Computed values

At the DD-PBE0 on HSE06 geometries level, the $\mathrm{F_{O}}$-$\mathrm{Nb_{Zr}}$ complex in monoclinic zirconia (charge +1, spin 1/2, on the O site with 3 Zr at a mean 2.09 Å, about C1 symmetry, nucleus: Zr with 7 O at 2.05 to 2.26 Å, 3.4 Å from the atom with the most spin) (remark: hardly checked against measurements for such a metal; the isotropic part lacks core polarization) shows a Zr-91 spin-dipolar hyperfine constant A$_{dip}$ (A∥ = A$_{iso}$ + 2A_dip) of -0.63 MHz.